Calculated properties

We ran r2SCAN+rVV10 on HCl adsorbed on a freestanding graphene sheet (adsorbed without dissociation, 0.77/nm²) and found that its net charge of the adsorbed species by Bader partitioning is -0.02 e and its ΔWF on adsorption is 0.33 eV.
We ran DFT-r2SCAN on interstitial As in HfZrO4 (space group P-1) (an ordered alloy) and found that its Q_Bader(As), q = +5 is 2.76 e, its Q_Bader(As), q = +3 is 1.85 e, its Q_Bader(As), q = +1 is 0.73 e, its Q_Bader(As), q = -1 is -0.25 e and its Q_Bader(As), q = -3 is -1.15 e.
We ran HSE06 on r2SCAN geometries on a Zn atom (bonded to 3 O; to 4 O without the defect; 2.25 Å from the defect) at an O vacancy (charge 0; the missing O was bonded to 2 Ga and 1 Zn; nearest metals Ga at 1.5 Å, Ga at 1.7 Å, Zn at 2.2 Å, Ga at 3.2 Å and Ga at 3.3 Å) in amorphous gallium zinc oxide with an atomic Ga:Zn ratio of 2:1 (remark: such values missed their lab check; a learned potential made the glass) and found that its electric quadrupole interaction constant C_Q(⁶⁷Zn) is 45.7 MHz.
We ran DFT-r2SCAN on Ga on Zn's site at the I1 stacking fault on (0001) in ZnO (space group P63mc) (charge +1) and found that its gallium Bader net charge at the nearest site to the fault plane is 1.90 e, its nearest-neighbour distance of Ga at the site closest to the fault plane is 1.867 angstrom, its Bader charge of Ga far from the fault is 1.91 e and its d_NN(Ga) far from the fault is 1.868 angstrom.
We ran transition-state theory on r2SCAN+rVV10 on the reaction GeCl2(g) → GeCl2* (addition to dangling bonds; the Ge atom bridges the two sites) at the two atoms of one dimer (bare Si and bare Si) on otherwise hydrogen-terminated Si(001) 2x1 surface (2.36 nm² surface cell) (remark: this method missed its lab check on barriers; a barrierless path may exist; a lower path may exist) and found that its log k (base 10, s⁻¹) referenced to the adsorbed state, T = 400 °C is 3.1, its log k (base 10, s⁻¹) referenced to the adsorbed state, T = 600 °C is 5.3, its log k (base 10, s⁻¹) referenced to the adsorbed state, T = 800 °C is 6.7 and its log k (base 10, s⁻¹) referenced to the adsorbed state, T = 1000 °C is 7.6.
We ran HSE06-D3//r2SCAN+rVV10 on (3-aminopropyl)triethoxysilane adsorbed on β-Si3N4(0001) with 6.0 NH2 and 6.0 NH per nm² (adsorbed without dissociation, 0.67/nm²) (remark: not checked against measurements) and found that its adsorption energy (negative if bound) is -1.04 eV.
When Co(PF3)3 on Co/Si-terminated CoSi(100) is calculated with rev-vdW-DF2 (remark: some starts fell apart, so it may be short-lived), the smallest bond length between Co of the adsorbate and Si of the surface is 2.08 angstrom, the shortest Co_ads–Co_surf distance is 2.65 angstrom, the smallest bond length between P of the adsorbate and Co of the surface is 2.10 angstrom, the maximum Co–P bond distance in the adsorbate is 2.58 angstrom and the maximum F–P bond distance in the adsorbate is 1.62 angstrom.
When Al0.67Sc0.33N (wurtzite), Zn content 4.17% and Si content 4.17% of cation sites (fully relaxed, single Al28Sc16Si2Zn2N48 SQS, single domain) is calculated with DFT-r2SCAN (remark: not checked against measurements), the elastic stiffness C11 is 305 GPa, the elastic stiffness C12 is 144 GPa, the elastic stiffness C13 is 130 GPa, the elastic stiffness C33 is 213 GPa and the elastic stiffness C44 is 97 GPa.
We ran HSE06 on r2SCAN+rVV10 geometries on polar Pca2₁ orthorhombic Hf0.5Zr0.5O2 (biaxially strained (-2%) (001) film, single Hf16Zr16O64 SQS, coherent polarization reversal through the tetragonal structure) and found that its theoretical VBM–CBM gap (at the transition state) is 6.0 eV.
We ran ωB97M-V//ωB97X-D3(BJ) on bond cleavage in isolated Sc(NH2)3⁻ giving Sc(NH2)2 + NH2⁻ (remark: not checked against measurements; the ion is at best metastable) and found that its energy of dissociation at 0 K is 3.68 eV.
We ran DFT-r2SCAN on a Ga atom (bonded to 4 O; 3.02 Å from the defect) at interstitial H (charge +1; as a hydroxyl; nearest metals In at 2.6 Å, In at 2.6 Å, Zn at 2.8 Å, Ga at 3.0 Å and Ga at 3.0 Å) in low-density amorphous InGaZnO4 (5.53 g/cm³) (remark: not checked against measurements; a learned potential made the glass; without the cell's charged background, about 0.2 eV higher per unit of positive charge; with the core hole its sign may differ) and found that its initial-state contribution to the Ga 1s binding energy shift from the average over Ga atoms in the defect-free film is -0.19 eV and its initial-state gallium 1s core-electron binding energy minus that of the same atom without the defect is 0.12 eV.
We ran HSEsol on a Mg-on-Al substitution complexed with a H interstitial defect in theta-Al2O3 (most stable geometry for each charge state) (remark: not checked against measurements) and found that its relaxation volume in charge state 0 is 6.5 Å³, its strain derivative of the formation energy in charge state 0 under tensile biaxial strain in the (001) plane is -165 meV/% and its strain coefficient of the formation energy for uniaxial stress along [100], tension positive, charge state q = 0 is -64 meV/%.
We ran optB88-vdW//rev-vdW-DF2 on Br atom transfer from adsorbed SiHBr to the Si-terminated TaSi2(10-12) surface, leaving SiH* (remark: not checked against measurements; the surface itself rearranges) and found that its reaction energy at infinite separation of the adsorbed species is -0.29 eV.
When MoCl5 adsorbed on a full inhibitor layer of methanethiol (bound by MeSH → CH3S* + ½ H2; 8.1 per nm²) on bare W(110) slab (1.48 nm² supercell) is calculated with r2SCAN+rVV10 (remark: the adsorbed precursor is ionized, so this holds only at about one per cell), the closest Mo···H contact, Mo of the molecule to H of an inhibitor is 2.87 angstrom, the vertical distance of the precursor's Mo above the undisturbed layer's highest heavy atom is 2.9 angstrom and the net Bader charge on the adsorbed molecule is -0.92 e.
We ran DFT-r2SCAN on an O atom (bonded to 4 Zn; 3.48 Å from the defect) at an O vacancy (charge 0; the missing O was bonded to 1 Ga and 2 Zn; nearest metals Zn at 1.5 Å, Ga at 1.6 Å, Zn at 1.8 Å, Zn at 3.4 Å and In at 3.6 Å) in amorphous indium gallium zinc oxide with an atomic ratio of In:Ga:Zn = 1:1:4 (remark: not checked against measurements; a learned potential made the glass; with the core hole its sign may differ) and found that its initial-state contribution to the O 1s binding energy shift from the average over O atoms in the defect-free film is -0.51 eV and its initial-state oxygen 1s core-electron binding energy minus that of the same atom without the defect is 0.08 eV.
We ran r2SCAN+rVV10 on a shorted MFM stack of CoAl(110)/o-HfO2(001) (Pca21)/CoAl(110) (8-cation-layer film, CoAl (CsCl structure) strained to the film lattice, abrupt monodomain model, polarization referenced to the cubic fluorite phase and pointing from the first layer to the last) (remark: not checked against measurements; the electrode is strained by up to 7.3%) and found that its Bader charge averaged over the cations in cation plane 1 is 2.54 e, its Bader charge averaged over the cations in cation plane 2 is 2.66 e, its Bader charge averaged over the cations in cation plane 3 is 2.66 e, its Bader charge averaged over the cations in cation plane 4 is 2.66 e, its Bader charge averaged over the cations in cation plane 5 is 2.66 e and its Bader charge averaged over the cations in cation plane 6 is 2.66 e.
When the 90° Shockley partial in ZnS (space group F-43m) (Burgers vector 1/6⟨112⟩, line along ⟨110⟩, glide plane (111), lowest core structure found, dipole array with cores 18 Å apart) is calculated with DFT-r2SCAN (remark: not checked against measurements), the minimum bond angle at the S core is 97 deg, the maximum bond angle at the S core is 120 deg, the lowest Voronoi volume change per atom with respect to the bulk, S core is -3.1 % and the upper limit of the per-atom Voronoi volume change with respect to the perfect crystal, S core is 8.0 %.
When a Zn atom (bonded to 4 O; 3.66 Å from the defect) at interstitial H (charge +1; as a hydroxyl; nearest metals Zn at 2.2 Å, In at 2.5 Å, In at 2.6 Å, In at 2.7 Å and In at 2.9 Å) in amorphous indium gallium zinc oxide with an atomic ratio of In:Ga:Zn = 10:1:1 is calculated with DFT-r2SCAN (remark: such values missed their lab check; a learned potential made the glass), the electric quadrupole interaction constant C_Q(⁶⁷Zn) is -21.5 MHz and the quadrupolar asymmetry parameter η_Q is 0.58.
We ran PBE0-D3(BJ) on r2SCAN+rVV10 geometries on one He atom in a-HfO2 (at the migration bottleneck of one glass model, inside a ring with 3 Hf and 3 O members, centred 1.62 Å from the nearest atom before gas insertion, tightest contact 1.94 Å from guest He to host O) (remark: not checked against measurements; a learned potential made the glass) and found that its permeation barrier (highest point on the lowest-barrier path through the glass, relative to the free gas) is 2.16 eV and its migration energy E_m (deepest site to the peak of the lowest-barrier path across the glass) is 1.58 eV.
We ran DFT-PBEsol on the Ruddlesden–Popper (RP) compound Ca3Ti2O7 ((001) film at -2% biaxial strain, space group Cmc21) (remark: not checked against measurements) and found that its lowest zone-center optical phonon frequency of the 24-atom cell without LO-TO splitting is 115 1/cm and its highest optical phonon frequency at q = 0 (24-atom cell, no non-analytical correction) is 823 1/cm.
When Cu in place of one Al atom 2.7 Å below the Al-terminated γ-TiAl(110) surface (indices of the four-atom cell) is calculated with r2SCAN+rVV10 on rescaled rev-vdW-DF2 geometries (remark: the same calculation in rev-vdW-DF2 missed its lab check on pure metals; the slab may have a lower magnetic state), the Cu-for-Al substitution energy vs. solid copper and aluminum is 0.79 eV and the segregation energy E_seg with respect to the same type of site at a depth of 5.5 Å (negative if this site is favoured) is -0.06 eV.
We ran DFT-HSE06 on La-substituted wurtzite AlN (16.7% cation-site substitution) (unstressed, disorder represented by a single Al40La8N48 quasirandom cell) (remark: the same calculation in r2SCAN+rVV10 missed its lab check) and found that its k_t^2 is 3.9 %.
When the gas-phase reaction ZrCl3(OEt) → ZrCl3(OH) + C2H4 is calculated with CCSD(T)//PBE0-D3(BJ) (remark: not checked against measurements), the one-step activation enthalpy at 298 K is 254.8 kJ mol⁻¹.
We ran ωB97M-V/SMD//B3LYP-D4 with 12 explicit outer waters on the aqueous equilibrium [GeF(OH)4]⁻ + H2O ⇌ [GeF(OH)5]²⁻ + H⁺ (remark: this method missed its lab check; the method's mean absolute error on like measurements is 1.6 log units) and found that its acid dissociation exponent at 25 °C is 10.7 and its ΔG°_rxn(25 °C) is 60.8 kJ mol⁻¹.